First-principles data

Compound & Symmetry & System & Method & Defect formation energy [eV] \\
\hline
Fe$_{2}$Co$_{3}$Ge & P-3m1 & neutral cobalt vacancy, Co-rich & r2SCAN & 0.73 \\
stannite Cu$_{2}$HgSnSe$_{4}$ & - & neutral copper vacancy, Cu-rich & r2SCAN & 0.46 \\
Mg$_{2}$CdSe$_{3}$ & Cc & neutral cadmium vacancy, Cd-rich & r2SCAN+rVV10 & 4.35 \\
InGeSe & R-3m & neutral selenium vacancy, Se-rich & r2SCAN+rVV10 & 2.62 \\